First-principles data

We ran DFT (PBEsol) on ZrO2 in the tetragonal P42/nmc phase with 12.5% scandium and 12.5% niobium substitution on the cation sublattice (relaxed lattice parameters and positions (zero stress), one Zr24Sc4Nb4O64 SQS, no configurational averaging) (remark: not checked against measurements) and found that its average ion-clamped dielectric constant ε∞ is 5.67.
When monoclinic P21/c ZrO2 co-doped with Ga (6.25%) and V (6.25%) on the cation sublattice (relaxed lattice parameters and positions (zero stress), one Zr28Ga2V2O64 SQS, no configurational averaging) is calculated with HSE06 hybrid DFT (remark: not checked against measurements), the average ion-clamped dielectric constant ε∞ is 4.59.
When tetragonal (P42/nmc) HfO2 with Ni on 6.25% of the cation sites and compensating vacancies on 3.12% of the O sites (stress-free, one quasi-random Hf30Ni2O62 cell) is calculated with HSE06 hybrid DFT (remark: not checked against measurements; the tetragonal cell is distorted, and is tetragonal only on average), the average ion-clamped dielectric constant ε∞ is 4.38.
When polar orthorhombic (Pca21) ZrO2 with Si on 6.25% of the cation sites (stress-free, one quasi-random Zr30Si2O64 cell) is calculated with r2SCAN meta-GGA (remark: not checked against measurements; the polar phase is strongly distorted), the average ion-clamped dielectric constant ε∞ is 4.89.
When P42/nmc HfO2 containing 12.5 cation% Y, 6.25 cation% Ce and compensating vacancies on 3.12% of O sites (relaxed lattice parameters and positions (zero stress), one Hf26Y4Ce2O62 SQS, no configurational averaging) is calculated with DFT-LDA (remark: not checked against measurements; the tetragonal cell is distorted, and is tetragonal only on average), the average ion-clamped dielectric constant ε∞ is 5.25.
We ran r2SCAN meta-GGA on the tetragonal (P42/nmc) phase of HfO2 doped with Al on 6.25% of cation sites, with 1.56% of the O sites vacant for charge compensation (relaxed lattice parameters and positions (zero stress), one Hf30Al2O63 SQS, no configurational averaging) (remark: not checked against measurements; the tetragonal cell is distorted, and is tetragonal only on average) and found that its average ion-clamped dielectric constant ε∞ is 4.60.
We ran DFT (PBEsol) on the tetragonal (P42/nmc) phase of ZrO2 doped with Pr on 6.25% of cation sites, with 1.56% of the O sites vacant for charge compensation (relaxed lattice parameters and positions (zero stress), one Zr30Pr2O63 SQS, no configurational averaging) (remark: not checked against measurements) and found that its average ion-clamped dielectric constant ε∞ is 5.51.
We ran HSE06 hybrid DFT on polar orthorhombic (Pca21) ZrO2 with Al on 6.25% of the cation sites and compensating vacancies on 1.56% of the O sites (stress-free, one quasi-random Zr30Al2O63 cell) (remark: not checked against measurements) and found that its average ion-clamped dielectric constant ε∞ is 4.58.
When tetragonal (P42/nmc) Hf0.5Zr0.5O2 with La on 12.5% of the cation sites, Ce on 6.25% of the cation sites and compensating vacancies on 3.12% of the O sites (stress-free, one quasi-random Hf13Zr13La4Ce2O62 cell) is calculated with r2SCAN meta-GGA (remark: not checked against measurements; the tetragonal cell is distorted, and is tetragonal only on average), the average ion-clamped dielectric constant ε∞ is 4.96.
When tetragonal (P42/nmc) HfO2 with Al on 6.25% of the cation sites and V on 6.25% of the cation sites (stress-free, one quasi-random Hf28Al2V2O64 cell) is calculated with DFT (PBEsol) (remark: not checked against measurements; the tetragonal cell is distorted, and is tetragonal only on average), the average ion-clamped dielectric constant ε∞ is 5.17.
We ran r2SCAN+rVV10 on the tetragonal (P42/nmc) phase of Hf0.5Zr0.5O2 doped with Sb on 6.25% of cation sites, with 1.56% of the O sites vacant for charge compensation (relaxed lattice parameters and positions (zero stress), one Hf15Zr15Sb2O63 SQS, no configurational averaging) (remark: not checked against measurements; the tetragonal cell is distorted, and is tetragonal only on average) and found that its average ion-clamped dielectric constant ε∞ is 5.00.
When the polar Pca2₁ phase of Hf0.5Zr0.5O2 with 6.25 cat.% Ca and 6.25 cat.% W (relaxed lattice parameters and positions (zero stress), one Hf14Zr14Ca2W2O64 SQS, no configurational averaging) is calculated with DFT (PBEsol) (remark: not checked against measurements), the average ion-clamped dielectric constant ε∞ is 5.41.
We ran DFT (PBEsol) on polar o-HfO2 co-doped with cation-site Sc (6.25%) and anion-site F (3.12%) (relaxed lattice parameters and positions (zero stress), one Hf30Sc2O62F2 SQS, no configurational averaging) (remark: not checked against measurements) and found that its average ion-clamped dielectric constant ε∞ is 5.06.
We ran HSE06 hybrid DFT on tetragonal (P42/nmc) ZrO2 with Mn on 6.25% of the cation sites and compensating vacancies on 3.12% of the O sites (stress-free, one quasi-random Zr30Mn2O62 cell) (remark: not checked against measurements) and found that its average ion-clamped dielectric constant ε∞ is 4.66.
When HfO2:Mn (Pca2₁, 6.25% cation-site substitution, 3.12% of O sites vacant for charge balance) (relaxed lattice parameters and positions (zero stress), one Hf30Mn2O62 SQS, no configurational averaging) is calculated with HSE06 hybrid DFT (remark: not checked against measurements), the average ion-clamped dielectric constant ε∞ is 4.35.
We ran DFT-LDA on Pb-doped monoclinic ZrO2 (P21/c) with Pb on 9.38% of cation sites and charge-compensating vacancies on 4.69% of O sites (relaxed lattice parameters and positions (zero stress), one Zr29Pb3O61 SQS, no configurational averaging) (remark: not checked against measurements) and found that its average ion-clamped dielectric constant ε∞ is 5.58.
When the tetragonal (P42/nmc) phase of ZrO2 doped with Zn on 3.12% of cation sites, with 1.56% of the O sites vacant for charge compensation (on a (001) polar-phase template at -2% epitaxial strain, in its own energetically favored orientation, one Zr31ZnO63 quasirandom configuration) is calculated with r2SCAN+rVV10 (remark: not checked against measurements), the average ion-clamped dielectric constant ε∞ is 5.06.
We ran r2SCAN+rVV10 on tetragonal (P42/nmc) ZrO2 with Ti on 6.25% of the cation sites (clamped to the polar phase's (001) plane at -3% biaxial strain, in its own lowest orientation, one quasi-random Zr30Ti2O64 cell) (remark: not checked against measurements) and found that its average ion-clamped dielectric constant ε∞ is 5.14.
We ran r2SCAN meta-GGA on P42/nmc ZrO2 containing 12.5 cation% Gd, 6.25 cation% Ti and compensating vacancies on 3.12% of O sites (relaxed lattice parameters and positions (zero stress), one Zr26Gd4Ti2O62 SQS, no configurational averaging) (remark: not checked against measurements; the tetragonal cell is distorted, and is tetragonal only on average; the cell is held, and may deform if free) and found that its average ion-clamped dielectric constant ε∞ is 5.02.
We ran r2SCAN+rVV10 on monoclinic (P21/c) Hf0.5Zr0.5O2 with Y on 9.38% of the cation sites and P on 9.38% of the cation sites (stress-free, one quasi-random Hf13Zr13Y3P3O64 cell) (remark: not checked against measurements; a more distorted form of the stress-free monoclinic phase is lower) and found that its average ion-clamped dielectric constant ε∞ is 4.49.
When monoclinic P21/c Hf0.5Zr0.5O2 co-doped with In (3.12%) and Ta (3.12%) on the cation sublattice (relaxed lattice parameters and positions (zero stress), one Hf15Zr15InTaO64 SQS, no configurational averaging) is calculated with HSE06 hybrid DFT (remark: not checked against measurements), the average ion-clamped dielectric constant ε∞ is 4.40.
When Sn-doped polar orthorhombic HfO2 (Pca2₁) with Sn on 18.8% of cation sites (relaxed lattice parameters and positions (zero stress), one Hf26Sn6O64 SQS, no configurational averaging) is calculated with r2SCAN meta-GGA (remark: not checked against measurements), the average ion-clamped dielectric constant ε∞ is 4.65.
We ran DFT-LDA on tetragonal (P42/nmc) HfO2 with Ce on 6.25% of the cation sites, with the dopants filling adjacent cation planes in turn, normal to the polar phase's b axis (stress-free, Hf30Ce2O64 cell) (remark: not checked against measurements) and found that its average ion-clamped dielectric constant ε∞ is 5.40.
When P21/c ZrO2 with 12.5% Al on the cation sublattice, 3.12% compensating vacancies on the O sublattice and sequential dopant filling of adjacent (010) cation planes (indexed in the polar cell) (supercell of Zr28Al4O62, σij = 0 for all components) is calculated with r2SCAN+rVV10 (remark: not checked against measurements; the monoclinic phase is strongly distorted), the average ion-clamped dielectric constant ε∞ is 4.60.